PBE+D3(BJ) predicts that an atomically thin sheet of TiMoSe4 [Pmma, No. 51] (3L) has a WF of 5.56 eV.

PET-OMat-S (machine-learned potential) predicts that CuAu-ordered InGaP2 [P-4m2, No. 115] has a V/N of 23.6 Å^3/atom.

PBE+D3(BJ) predicts that a neutral Li interstitial in AlBP2 [R3m] (28-atom cell, from the pure elements) (remark: doubtful: it includes the strain energy of another functional's geometry) has a formation energy E_f of 0.44 eV.

PBEsol predicts that a neutral Ge vacancy (site 1 of 7) in Ge7Si3 [Cm, No. 8] (30-atom supercell) has a total spin moment per cell of 0.099 Bohr magnetons and a maximum local spin moment of 0.011 Bohr magnetons.